{"formula": "silver", "sg": "Fm3̄m, #225", "case": "scandium impurity atoms dissolved", "xc": "PBEsol on r²SCAN geometries", "remark": "the same calculation in r2SCAN missed its lab check on differences between solutes", "equilibrium vacancy-mechanism diffusion activation energy Q, measured from its lowest-energy site [eV]": 1.74}
{"formula": "aluminum", "sg": "Fm3̄m, #225", "case": "yttrium impurity atoms dissolved", "xc": "optB86b-vdW on r²SCAN geometries", "remark": "the same calculation in r2SCAN missed its lab check on differences between solutes", "equilibrium vacancy-mechanism diffusion activation energy Q, measured from its lowest-energy site [eV]": 0.83}
{"formula": "W", "sg": "Pm-3n", "case": "dissolved Fe", "xc": "PBEsol on r²SCAN geometries", "remark": "the same calculation in r2SCAN missed its lab check on differences between solutes", "equilibrium vacancy-mechanism diffusion activation energy Q, measured from its lowest-energy site [eV]": 6.56}